Q: What does r2SCAN give for BiXeBr₃ [Cmc2₁, no. 36]?
A: The magnetization M is 0.0 μB per atom.

Task: estimate the RPBE result for Sc₂Ir₅AlB₂ [P4/mbm, no. 127] (compare: elements).
Answer: volume calculated with the RPBE functional 13.69 Å³/atom and formation energy computed using the RPBE functional -0.899 eV/atom

Q: What does r2SCANh give for Li₄ZrO₄ [P-43m, no. 215]?
A: The enthalpy of formation is -2.6 eV/atom.
In the lab, Li4ZrO4 (phase not stated) shows a formation enthalpy of -2.73 eV/atom (single crystal, 298 K).

Q: What does r2SCAN give for BaAgPdRuO₅ [Pmmm, no. 47]?
A: The enthalpy of formation is -1.2 eV/atom.

Task: estimate the r2SCAN result for alpha-BiB₃O₆ [C2, no. 5].
Answer: mass density 4.93 g/cc, energy above the convex hull of competing phases 6 meV per atom and atomization energy per atom 6.05 eV/atom
As measured, it has a density of 4.896 g/cm³.

Task: estimate the r2SCAN+U result for Ca₂VO₄ [Cmce, no. 64].
Answer: atomic volume 12 Å³/atom

Q: What does HSEsol give for RbBeAuS2 [Cccm]?
A: The enthalpy of formation is -0.9 eV/atom.

Task: estimate the r2SCAN result for TiCrGe [P-62m, no. 189].
Answer: magnetization M 0.6 μB per atom

Q: What does r2SCAN+rVV10 give for SrHgCdF₆ [P-6, no. 174]?
A: The mass density is 7.44 g/cc, the energy above the convex hull of competing phases is 11 meV per atom and the atomization energy per atom is 3.85 eV/atom.

Q: What does r2SCAN give for RbBi2IF6 [Imm2]?
A: The r2SCAN-calculated ε_inf is 3.16.

Q: What does an independent-particle absorption spectrum (r2SCAN+D4, shifted to HSE06's gap) give for ZrNbI5 [P-1] (gap: HSE06, wavelength: 589, thickness: 500)?
A: The calculated absorption onset relative to the band gap is 0.15 eV, the real part of the complex refractive index at 589 nm is 2.57 and the birefringence Δn at 589 nm is 0.763.

Q: What does spin-polarised G₀W₀@HSE06 (with PBE+U's spin-orbit coupling added) give for orthorhombic CrVO4 [Cmcm]?
A: The conduction band edge spin splitting (HSE06+G0W0 with SOC) is 0.00 eV, the Eg (HSE06+G0W0+SOC) is 4.17 eV and the onset of unoccupied d states measured from EC (G0W0+SOC, HSE06 starting point) is 0.00 eV.